According to HSEsol, LuGaN2 in P3m1 has an enthalpy of formation of -1.11 eV per atom.